HfInN2 [P4/mmm]
functional: BLYP
mean density of states in a window of roughly ±0.4 eV centred on E_F: 0.279 states/eV per atom